compound & space group & case & method & result \\
\hline
rhombohedral W$_{2}$SrBa$_{2}$O$_{9}$ & R-3m & +3.38% shear deformation between [1-100] and [0001] & PET-OMat-S (machine-learned potential) & strain-induced change in total energy 2.613 meV/atom; τ 1.727 GPa \\
Al4BiAsSb2 & R3m & - & PET-OMAD-S (machine-learned potential) & incompressibility 51 GPa \\
CaSb2SnO6 & R3 & - & DFT (r2SCAN) & polycrystalline shear modulus in the Voigt-Reuss-Hill approximation 27.90 GPa; VRH Young's modulus 72.80 GPa; elastic constant C$_{11}$ 136.2 GPa; elastic constant C$_{12}$ 71.50 GPa; elastic constant C$_{13}$ 29.31 GPa \\
rhombohedral InScS$_{2}$ & R-3m & - & hybrid DFT (HSE06) & Debye temperature Θ$_{D}$ from the average sound velocity 310.8 K \\
tetragonal BiIn$_{2}$P & P-4m2 & - & DFT (PBEsol) & incompressibility 47 GPa \\
triclinic CdZnSi$_{2}$P$_{3}$As & P1 & - & r2SCAN+rVV10 & E$_{f}$ -0.29 eV atom⁻¹ \\
rhombohedral Al$_{2}$In$_{3}$N$_{3}$As$_{2}$ & R3m & - & PET-OMat-S (machine-learned potential) & polycrystalline shear modulus in the Voigt-Reuss-Hill approximation 26.61 GPa; VRH Young's modulus 72.08 GPa; elastic constant C$_{11}$ 108.5 GPa; elastic constant C$_{12}$ 59.80 GPa; elastic constant C$_{13}$ 63.48 GPa; elastic constant C$_{33}$ 169.5 GPa \\
tetragonal ZrGeO$_{4}$ & I4$_{1}$md & - & DFT (r2SCAN) & calculated E$_{g}$^dir 2.696 eV \\